DFT results

With r2SCAN meta-GGA, we obtain for RbAu (P42/nmc) a volumetric mass density of 6.40 g/cm³, a ΔE vs. competing phases of 12 meV atom⁻¹, an energy of cohesion of 2.40 eV atom⁻¹ and a N(E_F) of 0.41 per eV per atom. As measured, RbAu (CsCl type, Pm-3m) has a density of 6.78 g/cm³. Calculations on Hg3TeF6 (R-3, rhombohedral) with rev-vdW-DF2 yield a volumetric mass density of 7.33 g/cm³. Calculations on DyMg4CuAg4 (P4mm, tetragonal) with r2SCAN meta-GGA yield a volumetric mass density of 6.77 g/cm³, a ΔE vs. competing phases of 40 meV atom⁻¹ and a N(E_F) of 0.37 per eV per atom. Calculations on Ca2GaSn (Amm2) with r2SCAN meta-GGA yield a volumetric mass density of 3.93 g/cm³, a ΔE vs. competing phases of 17 meV atom⁻¹, an energy of cohesion of 3.25 eV atom⁻¹ and a N(E_F) of 0.27 per eV per atom.